Computed values

compound	space group	system	method	remark	E_form [eV]
SrMnP	P4/nmm	neutral P-on-Mn antisite, 24-atom cell, from the pure elements	SCAN+rVV10	doubtful: it includes the strain energy of another functional's geometry	1.7
D019 Ni₃Al	-	neutral Va_Al defect, 24-atom cell, Ni-rich	DFT (r2SCAN)	-	2.0